Computed values

Compound & Case & Method & Remark & Net spin on the atom (in its Voronoi cell) [electrons] \\
\hline
ferroelectric orthorhombic HfO$_2$ & Sc$_\text{Hf}$–V$_\text{O}$ complex, charge +2, spin 1/2, on the O site with 3 Hf at a mean 2.10 Å, about C1 symmetry, nucleus: O with 2 Hf at 2.06 to 2.18 Å and 1 Sc at 2.09 Å, 2.73 Å from the atom with the most spin & r2SCAN on HSE06 geometries & the electron may be partly the host's own & 0.028 \\